Computed values

SF6 adsorption complex on an amorphous SiO2 surface carrying Si-CH3 groups (4.1 groups/nm²), molecular adsorption, coverage 0.69 nm⁻²
functional: rev-vdW-DF2//r2SCAN+rVV10
remark: not checked against measurements; one small patch, and a learned potential made the glass
adsorption energy (negative if bound): -0.29 eV